Calculated properties

## homogeneous gas reaction in which InCl3 and BBr3 swap ligands to yield InBrCl2 and BBr2Cl
CCSD(T)//ωB97X-D3(BJ) results
remark: not checked against measurements; its basis overbinds saddles with such heavy atoms, so the barrier is probably too low
transition-state enthalpy at 298 K (relative to the separated reactants, singlet path, step 2 of 2): -39.4 kJ/mol

## ZnO, Cu substituting for Zn (Cu_Zn), M_tot = 2 μ_B at q = +1, M_tot = 1 μ_B at q = 0
HISS results
remark: such barriers missed their lab check, and real ones can be far lower
classical capture barrier from the configuration-coordinate curves (hole capture at charge 0): 0.09 eV

## Zr-site Na in amorphous Ru50Zr50, mean value over the sites sampled
RPBE on r2SCAN geometries results
remark: not checked against measurements; a learned potential made the glass; only 1 site gave a value
substitution energy (against bulk Na and bulk Zr): 2.71 eV

## anatase TiO2 in I4_1/amd, Mn substituting for Ti (Mn_Ti), charge +1, spin 2, about Cs symmetry, nucleus: Ti with 6 O at 1.91 to 1.99 Å, 3.0 Å from the atom with the most spin
r2SCAN on HSE06 geometries results
remark: hardly checked against measurements for such a metal; a lower, rearranged state exists; a state with opposed spins is lower; the ground state is unsure; in a test radical the isotropic part was over 25% off the all-electron value
isotropic ⁴⁷Ti hyperfine coupling a: -1.43 MHz
axial ⁴⁷Ti hyperfine coupling b (A∥ = a + 2b): -0.19 MHz

## H-terminated 4H-SiC(000-1) (one H per surface C atom), etch step H2O2(g) → H2O (near the surface, with no covalent bond to it) + O (on the site's neighbour Si and a further C), with the surface's Si-C parted (the first reaction of H2O2 near the C-Si back bond of (*Si)3CH), computational cell spanning 0.98 nm² in the surface plane
transition-state theory on RPBE//r2SCAN+rVV10 results
remark: r2SCAN+rVV10 missed its lab check on barriers; a structure isn't fully relaxed; another bond may react more easily; on the hexagonally stacked one of this polytype's two terraces
log10 of the rate of crossing the barrier in s⁻¹ (from the gas at 1 Torr, per free site, 25 °C): -29.3
log10 of the rate of crossing the barrier in s⁻¹ (from the gas at 1 Torr, per free site, 250 °C): -15.7
log10 of the rate of crossing the barrier in s⁻¹ (from the gas at 1 Torr, per free site, 600 °C): -8.1

## ScAl in Pm-3m, Nb migration by the vacancy mechanism, on Al's site, paired with a vacancy of Al
optB86b-vdW on r2SCAN geometries results
remark: the same calculation in r2SCAN missed its lab check; the whole cell distorts, so it may depend on the cell's size; an upper bound
activation energy of diffusion at a fixed vacancy concentration: 2.79 eV

## deposition of TiSi(s) from TiBr4(g) and 3 SiH3N(CH3)2(g), releasing 3 HN(CH3)2(g), 2 SiBr2(g) and 3 H2(g)
ωB97M-V with measured sublimation enthalpies and rev-vdW-DF2's formation energy of the solid results
remark: this method missed its lab check
reaction enthalpy at 298 K: 2.75 eV

## GaN, Fe–S complex (Fe_Ga–S_N), charge +1, spin 5/2, about C3v symmetry, nucleus: S with 3 Ga at 2.26 Å and 1 Fe at 2.29 Å, part of the defect, 2.29 Å from the atom with the most spin
hybrid DFT (HSE06) results
quadrupole coupling eQVzz/h of ³³S: 0.90 MHz
field-gradient asymmetry η: 0.00
net spin on the atom (in its Voronoi cell): 0.122 electrons
net s spin on the atom (in its PAW sphere): 0.012 electrons
net p spin on the atom (in its PAW sphere): 0.069 electrons
net d spin on the atom (in its PAW sphere): 0.004 electrons

## interstitial O atom in the vicinity of the a-HfO2/a-In2O3 interface, layer: amorphous In2O3, distance from interface 2: 5.0 Å, bonded atoms: 2 In + 1 O (charge +2), 3 In (charge -2)
hybrid DFT (HSE06) results
remark: one site in one model; the glass itself may hold the carrier; includes a wider rearrangement of the stack; the defect moves or rebonds away from this site; not converged with the cell's size; its depth differs with its charge; this method missed its lab check
transition level above valence band of amorphous In2O3 (+2/0): 1.40 eV
transition level below conduction band of amorphous In2O3 (+2/0): 0.64 eV
transition level above valence band of amorphous HfO2 (+2/0): 1.48 eV
transition level below conduction band of amorphous HfO2 (+2/0): 4.08 eV

## a-In–Ga–Zn–O with cation ratio In:Ga:Zn = 3:1:2, O atom (bonded to 3 In and 1 Zn; 3.00 Å from the defect) at an O vacancy holding two H (charge +2; as one H on metal and a hydroxyl; the missing O was bonded to 4 In; nearest metals In at 2.1 Å, In at 2.3 Å, In at 2.3 Å, In at 2.6 Å and Ga at 3.5 Å)
DFT (r2SCAN) results
remark: not checked against measurements; a learned potential made the glass; without the cell's charged background, about 0.2 eV higher per unit of positive charge; with the core hole its sign may differ
initial-state O 1s binding-energy shift (relative to its element's mean in the defect-free film): 0.39 eV
initial-state O 1s binding-energy shift (relative to the same atom without the defect): 0.30 eV

## glassy LaAlO3, reaction Al-O + H2S → Al-SH + H-O of one molecule with one Al-O bond, at one 1.73 Å bond of the attacked AlO4 unit, selected for low transition-state energy, the leaving O bound to 2 Al and 1 La at 114° and 138° from the bond
PBE0-D3(BJ) on r2SCAN+rVV10 geometries results
remark: a learned potential made the glass
computed gap of the cell at Γ (before the molecule comes): 6.00 eV
computed gap of the cell at Γ (with the molecule beside it, before it reacts): 6.04 eV

## reaction Si2H6* → 2 SiH3* on Ni/Si-terminated NiSi(111) precovered with 6.9 Cl per nm², 1.16 nm² of surface per periodic cell
harmonic transition-state theory on rev-vdW-DF2 results
remark: this method missed its lab check on clean surfaces' barriers; the surface itself rearranges; the layer rearranges into a higher form than its reference, and a lower one may exist; only an estimate, as no saddle converged
log10 of the forward rate constant in s⁻¹ (200 °C): -1.4
log10 of the forward rate constant in s⁻¹ (300 °C): 0.9
log10 of the forward rate constant in s⁻¹ (400 °C): 2.5
log10 of the backward rate constant in s⁻¹ (300 °C, per site at unit coverages): -2.9
log10 of the reaction probability per collision from the gas (300 °C, if the layer doesn't block it): -12.0